Computed values

When Sc2TaRu3 (P4/mmm, tetragonal) is calculated with r²SCAN, the DOS(EF) is 0.26 per eV per atom.
When Ca2YSnN (P4/mmm, tetragonal) is calculated with r²SCAN, the DOS(EF) is 0.033 per eV per atom.
When Hf3Zr3ZnBi2 (P-62m) is calculated with r²SCAN, the DOS(EF) is 0.45 per eV per atom.
When Ag2ICl6 (C2/c, monoclinic) is calculated with r²SCAN+rVV10, the DOS(EF) is 0.36 per eV per atom.
When Pd6CuIn3 (P21/m, monoclinic) is calculated with r²SCAN, the DOS(EF) is 0.31 per eV per atom.
We ran r²SCAN on Mg8ZnIn2 (Immm, orthorhombic) and found that its DOS(EF) is 0.31 per eV per atom.
We ran r²SCAN on WCr4Pt (F-43m, cubic) and found that its DOS(EF) is 1.12 per eV per atom.
When Ca8CuSn2 (C2/m, monoclinic) is calculated with r²SCAN, the DOS(EF) is 0.48 per eV per atom.
We ran r²SCAN on TbNi4Au (F-43m, cubic) and found that its DOS(EF) is 0.81 per eV per atom.
When BaLa4Se6 (Cmcm, orthorhombic) is calculated with r²SCAN+rVV10, the DOS(EF) is 0.34 per eV per atom.
We ran r²SCAN+rVV10 on La6RhBi2 (P-62m) and found that its DOS(EF) is 0.83 per eV per atom.
We ran r²SCAN on Zr6RhAu5 (C2/m, monoclinic) and found that its DOS(EF) is 0.59 per eV per atom.
When Y3Au2Ga3 (Cmcm, orthorhombic) is calculated with r²SCAN, the DOS(EF) is 0.42 per eV per atom.
When SrPd3AgAu (P-6m2, hexagonal) is calculated with r²SCAN, the DOS(EF) is 0.37 per eV per atom.
When Ti5TaRu6 (Immm, orthorhombic) is calculated with r²SCAN, the DOS(EF) is 0.24 per eV per atom.
When Ag3Ga (Imm2, orthorhombic) is calculated with r²SCAN, the DOS(EF) is 0.26 per eV per atom.
When Y3Zr7Ir4 (C2/m, monoclinic) is calculated with r²SCAN, the DOS(EF) is 0.85 per eV per atom.
When Sc3Mg3In2 (Pmmm) is calculated with r²SCAN, the DOS(EF) is 0.63 per eV per atom.
We ran r²SCAN on Sc2FeAu (P4/mmm) and found that its DOS(EF) is 0.91 per eV per atom.
When Y8NSe3S3 (R-3m, rhombohedral) is calculated with r²SCAN, the DOS(EF) is 0.31 per eV per atom.
We ran r²SCAN+rVV10 on BaAg2Bi2 (P21/m, monoclinic) and found that its DOS(EF) is 0.38 per eV per atom.
We ran r²SCAN on Ca2MgIr4Sn3 (P-4m2, tetragonal) and found that its DOS(EF) is 0.41 per eV per atom.
When TlAgHgCl5 (C2/c, monoclinic) is calculated with r²SCAN+rVV10, the DOS(EF) is 0.11 per eV per atom.
We ran r²SCAN on YHf2Ni9 (R-3m, rhombohedral) and found that its DOS(EF) is 0.77 per eV per atom.
We ran r²SCAN on In7GaSn4 (C2/m) and found that its DOS(EF) is 0.48 per eV per atom.
We ran r²SCAN on HfCuSn (P63mc) and found that its DOS(EF) is 0.33 per eV per atom.
When CsIr2As2 (I4/mmm, tetragonal) is calculated with r²SCAN, the DOS(EF) is 0.25 per eV per atom.
When BaPd12Si6 (R-3m) is calculated with r²SCAN, the DOS(EF) is 0.46 per eV per atom.
We ran r²SCAN on Gd3Ni (Pnma, orthorhombic) and found that its DOS(EF) is 1.01 per eV per atom.
When BaV7O9 (P4/mmm, tetragonal) is calculated with r²SCAN+U, the DOS(EF) is 0.13 per eV per atom.
We ran r²SCAN on Sc5Mg3 (P4/mmm, tetragonal) and found that its DOS(EF) is 0.59 per eV per atom.
We ran r²SCAN on Sr3Co3N5 (P-1, triclinic) and found that its DOS(EF) is 0.29 per eV per atom.